Simulation summary

Compound & Space group & Case & Method & Remark & Result \\
\hline
4H-SiC & P6$_3$mc & Rh$_\text{Si}$, 4H polytype, charge -1, spin 1, on the hexagonal site of Si, about Cs symmetry, nucleus: C with 3 Si at 1.83 Å and 1 Rh at 2.08 Å, 2.08 Å from the atom with the most spin & DFT-HSE06 & the ground state is unsure & isotropic ¹³C hyperfine coupling a 18.8 MHz; axial ¹³C hyperfine coupling b (A∥ = a + 2b) 6.67 MHz; net spin on the atom (in its Voronoi cell) 0.173 electrons; net s spin on the atom (in its PAW sphere) 0.007 electrons; net p spin on the atom (in its PAW sphere) 0.074 electrons \\
C & Fd-3m & Be on C's site next to Mg on C's site, charge 0, spin 1, about C3v symmetry, nucleus: C with 4 C at 1.53 to 1.54 Å, 2.39 Å from the atom with the most spin, mean of 6 alike & r2SCAN on HSE06 geometries & in a test radical the isotropic part was over 25% off the all-electron value & isotropic ¹³C hyperfine coupling a 12.9 MHz; axial ¹³C hyperfine coupling b (A∥ = a + 2b) 2.45 MHz \\